r²SCAN run on BaGa4 (I4/mmm) finished: states at the Fermi level = 0.25 per eV per atom
r²SCAN+rVV10 run on Ca2SnSe4 (Pbam) finished: electron mass (along b) = 0.22 m_e, electron mass (along a) = 0.34 m_e, electron mass (along c) = 0.37 m_e